Calculated properties

vdW-DF-cx run on VW2Cr3 (P4/mmm, tetragonal), (110) face, film thickness 4.2 Å finished: D(E) averaged from about 0.2 eV below to about 0.2 eV above EF = 1.471 states/eV per atom
GGA-PBEsol run on InAlTe3 (P2_1/c, monoclinic), (100) face, film thickness 12.4 Å finished: ionization energy = 5.41 eV
BEEF-vdW run on Mo5Ag (C2/m, monoclinic), (100) face, film thickness 7.7 Å (remark: doubtful: it includes the strain energy of another functional's geometry) finished: surface energy γ = 2.53 J/m2
GGA-PBEsol run on Ta2NbW5 (I4/mmm, tetragonal) finished: D(E) averaged from about 0.2 eV below to about 0.2 eV above EF = 0.433 states/eV per atom, Voigt–Reuss–Hill shear modulus = 117.9 GPa, E_VRH = 309.7 GPa, elastic stiffness coefficient c11 = 425.9 GPa, elastic stiffness coefficient c12 = 214.7 GPa, elastic stiffness coefficient c13 = 189.2 GPa
HSE run on Ru2Ir2Co (R3m, rhombohedral) finished: magnetization M = 0.55 μB per atom
r²SCAN run on CaAgCuSi2 (I-4m2, tetragonal) finished: average volume per atom = 17.6 A^3/atom
HSE run on FrLiMgTe2 (I-4m2, tetragonal), (100) face, film thickness 13.9 Å finished: surface energy γ = 0.39 J/m2
HSE run on CsYMnBr6 (P312, trigonal) finished: a = 7.168 Å, c-axis lattice parameter = 8.175 Å, mass density = 3.451 g cm⁻³, mean nearest-neighbour distance = 2.830 Å, shortest interatomic distance = 2.715 Å
HSE run on ScFeSi (P4/nmm), neutral Sc interstitial, 24-atom cell finished: D(E) averaged from about 0.4 eV below to about 0.4 eV above EF = 0.449 states/eV per atom
PET-MAD-S 1.6 (machine-learned potential) run on Mg3Y3Hg3TlIn2 (Imm2, orthorhombic) finished: average volume per atom = 23.6 A^3/atom
r2SCAN+D3(BJ) run on PbZnTe2 (R3m), sheet, 3 layers (remark: doubtful) finished: ionization energy = 5.47 eV
r²SCAN run on Zr2Co12P7 (P-6, hexagonal), substitutional selenium impurity at the phosphorus site (Se(P)) (site 1 of 3), sublattice concentration 1/14 finished: D(E) averaged from about 0.4 eV below to about 0.4 eV above EF = 0.426 states/eV per atom, total spin magnetic moment of the cell = 15.56 μ_B, maximum site-projected spin moment = 1.290 μ_B